Relaxed structures from a DFT study of S on O's site next to a vacancy of Si in SiO2 (P3221)

They can include metastable forms, forms that only their symmetry keeps from distorting, and reference structures, such as a clean host or a free molecule. Many lattices were held, and may come from another functional. Learned potentials proposed many of the starting structures, and made any amorphous part.

A supercell with the defect (95 O, 1 S and 47 Si atoms, charge +1, net moment 1 μB), relaxed in HSE06:
143
Lattice="-12.2981 4.2602 0 -2.4596 -12.7805 0 7.3788 4.2602 10.8321" pbc="T T T"
Si -6.055 -10.512 0.021
Si -13.417 -6.262 0.01
Si -10.964 -2.002 0.012
Si -1.124 -2.049 0.098
O -2.142 -6.198 0.453
O -4.581 -10.302 0.629
O -11.952 -6.009 0.617
O -7.033 -6.044 0.581
O -4.461 -1.951 0.631
O -9.485 -1.77 0.596
O -11.97 2.676 0.569
O -7.079 2.476 0.725
O -9.493 -6.758 1.137
O -9.562 1.687 1.083
O -2.117 -10.984 1.194
O -4.593 -6.777 1.178
O -11.979 -2.381 1.209
O -6.996 -2.435 1.153
O -4.589 1.799 1.199
O -1.928 -2.677 1.534
Si -1.19 -6.487 1.722
Si -10.963 2.107 1.72
Si -3.574 -10.716 1.819
Si -10.937 -6.477 1.788
Si -6.065 -6.513 1.781
Si -8.482 -2.24 1.777
Si -3.6 -2.265 1.937
Si -6.038 2.017 1.869
O 0.527 -3.447 2.284
O -11.45 -7.862 2.436
O -8.968 -3.631 2.41
O -6.584 -7.863 2.481
O -1.634 -7.786 2.538
O -6.486 0.622 2.54
O -1.622 0.706 2.524
O -4.045 -3.616 2.647
O -1.392 -5.171 2.669
Si -0.986 -3.648 2.749
O -3.53 -9.551 2.929
O -10.875 -5.347 2.92
O -6.018 -5.337 2.886
O -8.436 -1.083 2.896
O 1.446 -1.092 2.909
O -3.501 -1.028 2.93
O -5.991 3.158 3.003
Si -7.54 -8.459 3.638
Si -2.602 -8.447 3.642
Si -10.004 -4.136 3.567
Si -7.532 0.023 3.618
Si -9.937 4.318 3.584
Si -5.149 -4.25 3.668
Si -2.605 0.122 3.652
O -10.901 -2.957 4.149
O -1.355 -2.996 4.137
O -8.488 -7.308 4.237
O -6.081 -3.063 4.213
O -8.468 1.204 4.188
O 1.397 1.188 4.199
O -3.551 -7.326 4.296
O -3.569 1.238 4.277
O -1.711 -9.122 4.804
O -9.104 -4.802 4.768
O -1.724 -0.53 4.835
O -9.056 3.686 4.774
O -4.173 3.721 4.833
O -4.341 -4.897 4.891
O -6.727 -0.623 4.864
Si -8.594 -6.188 5.392
Si -6.182 -2.019 5.442
Si -1.262 -1.966 5.396
Si -8.554 2.283 5.384
Si 1.259 2.253 5.4
Si -3.765 -6.273 5.491
Si -3.658 2.337 5.468
O 0.232 -1.888 5.964
O -7.155 -5.941 6.079
O -4.736 -1.783 6.107
O -7.12 2.506 6.078
O 2.674 2.502 6.126
O -2.212 2.578 6.131
S 1.297 -7.423 6.208
O 0.06 -6.462 6.192
O -2.387 -5.916 6.228
O 2.518 -6.419 6.349
O -2.25 -2.499 6.54
O 2.712 -2.517 6.498
O 0.222 1.675 6.489
O -7.134 6.064 6.548
O -4.77 -6.879 6.591
O -7.181 -2.635 6.554
O -4.665 1.795 6.606
Si 1.261 -2.296 7.146
Si -6.196 -6.512 7.238
Si -1.251 -6.446 7.207
Si -3.687 -2.268 7.235
Si -6.133 1.988 7.24
Si -1.172 1.998 7.223
Si 3.722 1.97 7.228
Si -8.529 -2.483 7.397
O -1.556 -7.907 7.812
O 0.796 -3.666 7.841
O -6.651 0.59 7.85
O 3.252 0.559 7.836
O -4.162 -3.659 7.883
O -1.744 0.644 7.868
O -4.351 4.931 7.882
O -8.883 -3.846 8.186
O 1.309 -1.137 8.271
O 3.851 -5.512 8.406
O -6.033 -5.42 8.413
O -1.026 -5.435 8.422
O -3.579 -1.149 8.388
O 3.8 3.039 8.445
O -6.088 3.073 8.442
O -0.938 3.088 8.39
Si -5.07 -4.298 9.05
Si -0.107 -4.261 9.031
Si -7.547 -0.066 9.018
Si 2.291 -0.071 8.969
Si -2.639 -0.012 9.037
Si 0.014 4.223 9.01
Si -5.14 4.205 9.07
Si 2.238 -8.63 9.173
O 3.714 -3.261 9.632
O -1.067 -3.133 9.646
O 1.354 -7.4 9.704
O -5.995 -3.163 9.721
O -3.583 1.091 9.733
O 1.408 1.08 9.667
O -0.92 5.351 9.677
O -6.069 5.281 9.874
O 3.213 -0.736 10.112
O -1.651 -0.632 10.149
O -4.091 3.621 10.139
O 1.011 3.614 10.132
O -4.104 -4.949 10.166
O 0.831 -4.873 10.19
O -6.579 -0.641 10.171
O 5.392 3.462 10.479
Si 3.724 -2.115 10.761
Si -1.127 -2.005 10.8
Si 1.411 2.207 10.813
Si -1.098 6.469 10.821
